According to rev-vdW-DF2, the O2 adsorbate on Rh(111) precovered with acetylacetonate (acac) at an areal density of 1.3 nm⁻² (1.57 nm² cell, acac: acetylacetonate) has a shortest O–Rh bond length between adsorbate and surface of 1.98 Å and an O–O bond length in the adsorbate of 1.43 Å.